M-phase (P21/c) HfO$_{2}$ (001) film with 6 layers of metal ions and vacuum on both sides, 2×1 cell, bare, doped with 1 Al for Hf and 1 interstitial H per 53 Å² cell, dopants in the outermost cation layer / r2SCAN+rVV10 (remark: not checked against measurements) / mean effective coordination number of Al 3.9 / mean bond length of Al 1.777 Å / mean Bader charge of Al 2.47 e / shortest distance from Al to H 4.00 Å / mean change in the bond vectors far from the dopants 0.01 Å
single interstitial Ru atom in a-LaAlO$_{3}$, total cell charge -1, mean over cells of the lowest-energy site / r²SCAN (remark: a learned potential made the glass) / Bader charge of Ru -0.48 e / net spin moment 1 μB
solid Sn(C6H12NS2)2(C4H9)2 (C6H12NS2 has SMILES CCCCN(C)C(=S)[S-], C4H9 has SMILES [CH2-]CCC), molecular crystal, space group C2/c, Z = 2 in the primitive cell / r2SCAN+rVV10//rev-vdW-DF2 (remark: the same calculation in rev-vdW-DF2 missed its lab check on differences between like compounds) / static sublimation energy (no vibrations) 191.7 kJ/mol / sublimation enthalpy at 298 K 188.8 kJ/mol
hydroxyl-terminated α-Al$_{2}$O$_{3}$(0001), 15.3 bridging OH per nm², reaction O-H* + SiH2I2 → O-SiH2I* + HI (first ligand exchange), 1.37 nm² supercell / HSE06-D3(BJ)//r2SCAN+rVV10 (remark: not checked against measurements) / adsorption energy before reaction (negative if bound) -1.02 eV / reaction energy (from the separated reactants to the separated products) -0.44 eV / reaction energy (from the separated reactants to the separated products, at the best site found) -0.69 eV
aqueous-phase Al–O bond scission by HF + H$_{3}$O⁺ in the Al$_{2}$O$_{3}$ model cluster AlF$_{2}$(H$_{2}$O)-OAl(OH)$_{2}$(H$_{2}$O), reactants plus 3 explicit H2O, preformed etchant complex conc. 1 M, incoming group attaches to the metal first / ωB97M-V/C-PCM//B3LYP-D4 (remark: this method missed its lab check; the metal has fewer neighbors than in many solids, so may react far more easily than its film; the metal may hold too few waters; ωB97M-V's barriers on metals are below measured ones; forms with a further bridge, which can be much lower, were left out) / Gibbs energy barrier at 25 °C (largest rise from the reactants or any minimum reached first) 48.1 kJ/mol / log10 of the Eyring rate per bond in s⁻¹ (25 °C, 1 mol/L of preassociated etchant) 4.4
a-SiO$_{2}$ functionalized with OH at 4.1 groups/nm², P atom (in a molecule with no bond to the surface; bonded to 3 O and C) of intact adsorbed BuPO3H2, surface concentration Γ = 0.69 nm⁻² / r2SCAN ΔSCF on r2SCAN+rVV10 geometries (remark: not checked against measurements; one small patch, and a learned potential made the glass; the surface is metastable, as it has a lower form) / core-level P 2p3/2 binding-energy shift (relative to P bonded to 3 O and C in gaseous BuPO3H2) 0.17 eV / initial-state part of the P 2p3/2 shift (relative to P bonded to 3 O and C in gaseous BuPO3H2) 0.95 eV / final-state (screening) part of the P 2p3/2 shift (relative to P bonded to 3 O and C in gaseous BuPO3H2) -0.78 eV
stepped Si(001)-2x1:H surface, SB steps, no rebonding at the edge, reaction Ge2H6(g) + H* → GeH3* + GeH4(g) (exchange with a surface group; the molecule's Ge atom gives one of its own H atoms to the leaving group, and takes the surface's) at a surface Si atom at a step's edge, 4.73 nm² supercell / RPBE//r2SCAN+rVV10 (remark: not checked against measurements) / activation barrier (from the adsorbed state) 1.37 eV / transition-state energy (relative to the separated reactants) 1.60 eV / reverse barrier (from the adsorbed products) 1.10 eV / overall barrier (largest rise from any state to a later one, desorption included) 1.86 eV
reactant complex of the gas-phase ligand exchange Nb((CH3)3CN)(N(CH3)2)3 + BH3 → NbH((CH3)3CN)(N(CH3)2)2 + BH2N(CH3)2, multiplicity = 1 / PBE0-D3(BJ)//ωB97X-D3(BJ) (remark: not checked against measurements) / enthalpy at 298 K relative to the separated reactants -173.3 kJ/mol
polar Pca2₁ phase of ZrO$_{2}$ with 12.5 cat.% B and compensating vacancies on 3.12% of O sites, relaxed lattice parameters and positions (zero stress), one Zr$_{28}$B$_{4}$O$_{62}$ SQS, no configurational averaging / r2SCAN+rVV10 (remark: the polar phase is strongly distorted) / volume per cation site 33.75 Å³ / mean polar displacement of the anions from their fluorite sites 0.204 Å
Hf$_{2}$Ni$_{2}$Sn [P4/mbm] / r²SCAN (remark: not checked against measurements; the lattice has imaginary phonons at 295 K in one or more functionals) / share of the projected density of states at the Fermi level (Sn s orbitals) 1 % / share of the projected density of states at the Fermi level (Sn p orbitals) 9 %
Ta(HBr)(NH$_{2}$)Br$_{4}$* dissociation into Ta(NH$_{2}$)Br$_{4}$* + HBr* on the nitrogen-terminated (10$\bar{1}$1) surface of ε-TaN / optB88-vdW//rev-vdW-DF2 (remark: the same calculation in rev-vdW-DF2 missed its lab check; only an estimate, as no saddle converged; a reactant or product has no intact minimum; further bonds break past the saddle; the top lies below the separated reactants or products) / activation barrier from the adsorbed reactant -0.01 eV
gas-phase dissociative ionization e⁻ + LaCp2 → LaCp + Cp⁺ + 2 e⁻ / r2SCAN-D4//ωB97X-D3(BJ) (remark: not checked against measurements; a ground state's spin is unsure) / thermochemical threshold energy at 0 K 12.26 eV
a-In–Ga–Zn–O with cation ratio In:Ga:Zn = 3:1:2, 96 O atoms, defect-free, melt-quenched sample 7 / r²SCAN (remark: not checked against measurements; a learned potential made the glass) / mean initial-state O 1s binding-energy shift (of the 4 bonded to 2 In and 1 Ga, relative to the mean of all) -0.08 eV / mean initial-state O 1s binding-energy shift (of the 3 bonded to 2 In and 2 Ga, relative to the mean of all) 0.33 eV / mean initial-state O 1s binding-energy shift (of the 11 bonded to 2 In, 1 Ga and 1 Zn, relative to the mean of all) 0.10 eV / mean initial-state O 1s binding-energy shift (of the 6 bonded to 2 In and 1 Zn, relative to the mean of all) -0.23 eV / mean initial-state O 1s binding-energy shift (of the 9 bonded to 2 In and 2 Zn, relative to the mean of all) 0.08 eV / mean initial-state O 1s binding-energy shift (of the 3 bonded to 3 In, relative to the mean of all) -0.41 eV
a free-standing (112) film of 8 cation layers cut from tetragonal (P42/nmc) ZrO2, indexed on a 3.6 × 3.6 × 5.2 Å cell, 2×1 cell, bare / LDA on r2SCAN+rVV10 geometries (remark: not checked against measurements; it may have no barrier to the lower form; only metastable) / surface energy (mean of both faces) 1.83 J/m² / energy relative to the bulk monoclinic (P21/c) phase 582.7 meV per cation / magnitude of the difference between its faces' vacuum levels 0.00 eV
the gas-phase ion-pair formation e⁻ + MoCl3(OEt) → MoCl3⁻ + OEt⁺ (rearranged) + e⁻ / r2SCAN-D4//ωB97X-D3(BJ) (remark: not checked against measurements) / thermochemical threshold energy at 0 K 7.48 eV
Br loss from SiBr$_{2}$I* to give SiBrI* and Br* on Si-terminated C49-TiSi$_{2}$(021) (a axis shortest, b axis longest) / harmonic transition-state theory on r2SCAN+rVV10//rev-vdW-DF2 (remark: the same calculation in rev-vdW-DF2 missed its lab check on barriers; the surface itself rearranges; the barrier may be far too high, as the path may not begin at the reactant's lowest pose) / log10 of the backward rate constant in s⁻¹ (300 °C, per site at unit coverages) 1.5